First-principles data

crystal & symmetry & system & functional & remark & result \\
\hline
near-interface H-decorated Al_Si defect in the polar-face SiO$_2$/4H-SiC stack & - & 0.6 Å from the SiO$_2$/4H-SiC(0001) Si-face interface (interface 1), on the 4H-SiC side & HSE & one site in one model; its depth differs with its charge; not checked against measurements & defect passivation energy (products minus reactants) for a molecular H$_2$ reservoir, with E$_F$ midway between the VBM and CBM of 4H-SiC -0.22 eV \\
RhAl & Pm-3m & $\mathrm{Ta_{Al}}$ & r²SCAN & - & QTAIM atomic charge q(Ta) 1.52 e; local magnetic moment on Ta 0 Bohr magnetons; trace of the relaxation volume tensor 7.6 Å³; closest Ta-Rh contact 2.61 Å; closest Ta-Al contact 3.01 Å \\
Si(NH$_2$)$_3$(SiH$_3$) + H$_2$O reaction yielding Si(OH)(NH$_2$)$_3$ + SiH$_4$ in water & - & solutes in molecular (undissociated) form, 1 M in pure water, implicit solvation only & ωB97M-V/C-PCM//B3LYP-D4 & checked against only a few measurements & ΔG of reaction (25 °C) -131.6 kJ/mol \\
diamond cubic Si & Fd-3m & Pt on Si's site next to interstitial H, in its lowest form at each charge & HSE & the spin is unsure & E(0/-1) - E$_{VBM}$ 0.69 eV; pressure coefficient of ε(0/-1) − E$_V$ -4 meV/GPa; d(E$_C$ − E$_T$)/dp, 0/-1 level -14 meV/GPa \\
Si dangling bond back-bonded to three Si atoms near the HfO$_2$/Si(001) interface & - & 0.7 Å into the Si from interface 2, the lower (001) face of Si against HfO2, total charge 0, reaction: Si-Cl + H2O → Si-OH + HCl & RPBE & one path at one site in one model; an end point may not be fully relaxed; the path dips below its end; not checked against measurements & reaction energy (negative = exothermic) -0.29 eV \\
4H-SiC(000-1) with one H on each top C atom, after adsorbing 6.1 H per nm² & - & removal of one surface atom as SiH3(g), lateral cell area of 0.98 nm² & HSE06//r2SCAN+rVV10 & not checked against measurements; a rebuilt layer, which a real surface needn't reach; an upper bound; on the hexagonally stacked one of this polytype's two terraces & lowest-energy removal cost among the sites examined, any ligands taken off the surface 3.34 eV \\
Cu(111) (clean) & - & band of the C-O stretch of CO bonded to Mo (the higher in wavenumber of 2 such; one mode per cell) at the reacting site after the step Mo(CO)6 → Mo(CO)5* + CO*, lateral cell size 0.9 nm² & GGA-PBEsol & the product may have lower forms & average interatomic distance in the bonds that stretch 1.154 Å \\
HfO$_2$ (polar orthorhombic, No. 29) doped with Al and V on 6.25% and 6.25% of the cation sites respectively & - & 0 GPa, one Hf$_{28}$Al$_2$V$_2$O$_{64}$ quasirandom supercell, lowest of the unconstrained ferroelectric switching paths found, 32 formula units & LDA & not checked against measurements; the path passes a structure below both polar states & switching barrier E$_b$ 21.3 meV per formula unit \\
wurtzite ZnO & - & nearest-neighbor $\mathrm{Cu_{Zn}}$–$\mathrm{S_{O}}$ pair, charge +2, spin 1/2, about C1 symmetry, nucleus: O with 1 S at 1.65 Å and 2 Zn at 2.06 to 2.07 Å, 2.7 Å from the atom with the most spin & DD-PBE0 on HSE06 geometries & - & isotropic ¹⁷O hyperfine constant A$_{iso}$ 0.66 MHz; axial component of the ¹⁷O hyperfine tensor, (A∥ − A$_{iso}$)/2 -4.26 MHz; quadrupolar coupling constant χ of oxygen-17 -12.0 MHz; net spin within the atom's Voronoi cell 0.017 electrons \\
the reaction Al(CH3)3I* + Cu* → Al(CH3)2I* + Cu(CH3)* on Al/Cu-terminated θ-CuAl2(101) & - & - & rev-vdW-DF2 & the saddle is only one stage's, and another may be higher; DFT didn't follow the whole path & stretched Al-C bond length in the TS geometry (bond breaking) 2.62 Å; forming C-Cu bond distance at the TS 2.10 Å; rigid-slab imaginary frequency at the first-order saddle point, given as a positive number 22 cm^-1; transition-state net Bader charge of the adsorbate -1.36 e; change in forward activation energy on including zero-point energy 0.00 eV \\
amorphous Al$_2$O$_3$ with an amorphous ZrO$_2$ overlayer & - & Al atom (bonded to 3 O at 1.79 to 1.94 Å; 1.6 Å from the defect's centre; 4.1 Å into the amorphous Al2O3 from the interface) at an O vacancy (charge 0; 3.0 Å into the amorphous Al2O3 from the interface) in a stack & r2SCAN ΔSCF on HSE06 geometries & atoms' shifts narrowly missed their lab check; one small model of the interface; the frozen core made Al's shifts 12% off in test molecules & Al 2p chemical shift from the average binding energy in the bulk-like region of the amorphous Al$_2$O$_3$ in the absence of the defect -1.48 eV \\
amorphous indium gallium oxide with an atomic In:Ga ratio of 2:1 & - & Ga atom (bonded to 5 O; 3.46 Å from the defect) at an O vacancy holding one H (charge -1; as H on metal; the missing O was bonded to 2 In and 2 Ga; nearest metals In at 1.9 Å, Ga at 1.9 Å, Ga at 2.1 Å, In at 2.6 Å and Ga at 3.5 Å) & HSE06 on r2SCAN geometries & such values missed their lab check; a learned potential made the glass; metals trap two of the electrons, and in HSE06 such forms are almost never as stable as charge +1 & quadrupole interaction constant C_Q of the ⁷¹Ga nucleus -20.9 MHz \\
the reaction Al(CH3CH(CH2)CH3)2(dmap)* → Al(CH3CH(CH2)CH3)(dmap)* + CH3CH(CH2)CH3* on Al/Cu-terminated η2-CuAl(001) (axes b < c < a) & - & dmap: 1-dimethylamino-2-propoxide & harmonic transition-state theory on RPBE//rev-vdW-DF2 & - & log10(k$_f$/s⁻¹) at 200 °C 10.4; log10(k$_f$/s⁻¹) at 300 °C 10.8; log10(k$_f$/s⁻¹) at 400 °C 11.1; log10 of the reverse rate coefficient in s⁻¹ per surface site at 300 °C, for unit coverages of the reacting species 5.1; log10 of the reactive sticking probability at 300 °C -8.4 \\
Y$_2$O$_3$ in the amorphous state & - & one N2 molecule, deepest energy well in a single cell, centered 1.73 Å from the closest atom of the undisturbed matrix, with a closest contact of 2.33 Å between N and O & r2SCAN on r2SCAN+rVV10 geometries & not checked against measurements; a learned potential made the glass; bonds of the glass change & incorporation energy E$_{inc}$ (free-gas reference, negative means bound) 1.08 eV \\
Hf on Si's site near the interface of monoclinic HfO2(001) on amorphous SiO2 & - & 2.6 Å into the amorphous SiO2 from interface 2, at a site bonded to 4 O, Fermi level at the VBM of monoclinic HfO2, against hcp Hf and Si & r²SCAN & one site in one model; not checked against measurements & formation energy, charge state 0 -0.76 eV \\
baddeleyite (ZrO$_2$) & - & $\mathrm{Co_{Zr}}$, charge -1, spin 2, about C1 symmetry, nucleus: Zr with 7 O at 2.05 to 2.29 Å, 3.82 Å from the atom with the most spin & DD-PBE0 on HSE06 geometries & not checked against measurements & C$_Q$(⁹¹Zr) -26.3 MHz \\